Computed values

r2SCAN predicts that SrAg<sub>2</sub>Bi<sub>2</sub> [P4/nmm, tetragonal] has an atomic volume of 28.4 Å³ per atom.

r2SCAN gives the full-Heusler Ni<sub>2</sub>MnSb(211) surface a specific surface energy of 1.18 J m-2.

rev-vdW-DF2 predicts that γ-LiBO<sub>2</sub> has a ΔE<sub>f</sub> of -2.52 eV/atom. In the lab, LiBO2 (P21/c) shows a formation enthalpy of -246.7 kcal/mol (298 K).

r2SCAN gives ThMn<sub>2</sub>Ge<sub>2</sub> [I4/mmm, tetragonal] an elastic shear modulus of 64 GPa and a modulus of elasticity in tension of 158 GPa.

Meep, on r2SCAN with the gap of HSE06 gives LiScGe<sub>2</sub>O<sub>6</sub> [P2<sub>1</sub>/c, monoclinic] a wire grid polarizer contrast ratio at 193 nm of 4.2 dB and a WGP transmittance at 193 nm of 75 %.

r2SCAN gives Sc<sub>2</sub>SiO<sub>5</sub> [C2/c, monoclinic] a ΔE<sub>f</sub> of -3.57 eV/atom.

Boltzmann equation in r2SCAN, with Cr's mass set to 27 predicts that YCrO3 [Pnma] (temperature: 300, mass of: Cr, mass: 27.0) (remark: without scattering by spins) has a κ<sub>l</sub>,avg (300 K, BTE, r2SCAN, mass of one element modified) of 10.01 W m⁻¹ K⁻¹, a phonon thermal conductivity κ<sub>ph</sub> in the highest-κ direction at room temperature, from the Boltzmann equation with r2SCAN and a modified mass for one element of 10.11 W m⁻¹ K⁻¹, a smallest principal component of the lattice thermal conductivity tensor at room temperature from the Boltzmann transport equation with r²SCAN and a modified mass for one element of 9.91 W m⁻¹ K⁻¹, a ratio of maximum to minimum directional lattice thermal conductivity at room temperature from the Boltzmann transport equation with r2SCAN and an altered atomic mass for one element of 1.02, a mean phonon thermal conductivity of the isotopically pure crystal at room temperature from the Boltzmann transport equation in r2SCAN, with the mass of one element altered of 10.04 W m⁻¹ K⁻¹ and a lattice thermal conductivity along the a axis at room temperature from the Boltzmann transport equation in r2SCAN with the atomic mass of one element changed of 9.99 W m⁻¹ K⁻¹.

PBEsol predicts that KTa<sub>2</sub>Se<sub>4</sub> [Pm, monoclinic] has an atomic volume of 24.9 Å³ per atom.

r2SCAN gives TaNb<sub>2</sub>VTe<sub>8</sub> [R3m, rhombohedral] a width of the spectral range with hyperbolic behavior of 0.00 eV, a C* value in CIELAB colour space of 2, a L* value of 67, an a* of -1, a b* of -2 and a smallest principal value of ħω_p of 0.32 eV.

r2SCAN predicts that Mg<sub>4</sub>MnB<sub>10</sub> [P6/mmm, hexagonal] has a compression modulus of 160 GPa.

r2SCAN+rVV10 gives the Cs<sub>4</sub>O(111) surface [I4<sub>1</sub>/amd, tetragonal] (remark: perhaps lowered by a distortion) a specific surface energy of 0.06 J m-2.

r2SCANh gives rhombohedral LaGaO<sub>3</sub> a theoretical band-gap energy of 5.44 eV. In experiments on LaGaO3 (orthorhombic perovskite, Pnma), the band gap is 4.4 eV.